[LDA] Rh(NO2)3 (space group R3), compare: elements: volume V calculated within the local density approximation (LDA) = 10.87 A^3/atom, LDA formation energy = -0.720 eV/atom
[LDA] ThCu5Sb3 (space group Cmcm), compare: mixture: volume V calculated within the local density approximation (LDA) = 17.97 A^3/atom, LDA formation energy = -0.137 eV/atom